Q: What does transition-state theory on optB88-vdW//r2SCAN+rVV10 give for WCl5 adsorbed on a full inhibitor layer of (dimethylamino)trimethylsilane (bound by SiMe3(NMe2) + H* → SiC3H9* + C2H7N; 2.8 per nm²) on amorphous SiO2 with 4.1 OH/nm² (surface cell area 1.45 nm²) (remark: not checked against measurements; one patch of a glass that a learned potential made; the slab has a lower form; with estimated vibrations)?
A: The 250 °C rate constant for desorption as the intact molecule, as log10(k/s⁻¹) is 11.0, the 400 °C rate constant for desorption as the intact molecule, as log10(k/s⁻¹) is 12.3 and the 550 °C rate constant for desorption as the intact molecule, as log10(k/s⁻¹) is 13.1.